First-principles data

monoclinic Ta2PtSe6 (C2/m)
functional: r2SCAN
average DOS within approximately ±0.4 eV of the Fermi level: 0.151 states/eV per atom

monoclinic HfZnLaAs3 (P21/m), neutral Zn_{i}, supercell size: 24 atoms
functional: AM05
average DOS within approximately ±0.4 eV of the Fermi level: 0.255 states/eV per atom